DFT results

formula	symmetry	case	functional	remark	result
amorphous oxide of In and Ga in the atomic ratio 1:2	-	O atom (neighbours Ga at 1.80 Å (which has 4 O), In at 2.02 Å (6 O), In at 2.22 Å (7 O)), undefected host, quenched structure no. 7, broadening width 1 eV, energies corrected to reproduce the experimental peak in ZnO	r2SCAN with half a core hole	not checked against measurements; a learned potential made the glass	cross section at the 1st of 4 maxima in the O K-edge NEXAFS spectrum 0.89 Mb; X-ray absorption cross-section σ at the 2nd of 4 O K-edge peaks 0.89 Mb; peak absorption cross section σ_peak at the oxygen K edge (3rd peak out of 4) 0.77 Mb; O K-edge absorption cross section at the 4th of 4 peaks 0.44 Mb
the reaction Ru(Me-amd)2(CO)2* + O* → Ru(CH3NC(CH3)NCH2)(Me-amd)(CO)2* + OH* on Ru(10-15) precovered with 5.9 O per nm²	-	1.69 nm² cell, Me-amd: N,N'-dimethylacetamidinate	rev-vdW-DF2	the layer rearranges into a higher form than its reference, and a lower one may exist; the search may have missed a lower arrangement of the layer	breaking C-H bond distance at the TS 1.46 angstrom; TS H···O distance (bond formation) 1.20 angstrom; rigid-slab imaginary frequency at the first-order saddle point, given as a positive number 1542 cm^-1; q_Bader(ads) at the TS -1.08 e; zero-point energy correction to the forward activation energy -0.19 eV
amorphous AlF3	-	ligand transfer F* + AlH(CH3)2 → H* + AlF(CH3)2, which hands H to a top Al atom (originally bonded to 5 F), 1.39 nm² cell	ωB97M-V//r2SCAN+rVV10	r2SCAN+rVV10 missed its lab check on barriers; a higher saddle may lie on the way; a more strongly bound state lies off this path; one site of one small amorphous model; the barrier may be largely the molecule's release from another site	highest overall barrier between any state and a later state, with the desorption step counted 1.72 eV
rutile tin dioxide	P4₂/mnm	Cu at the Sn position (Cu(Sn)), total spin moment of 4 μB in the +1 charge state and 3 μB in the 0 charge state, with a metastable structure in the 0 charge state	HSE06	the spin is unsure; such energies were too low in their lab check	vertical emission energy for radiative electron capture at charge state +1 1.38 eV; vertical excitation energy from the VBM to the defect level, initial charge state +1 1.48 eV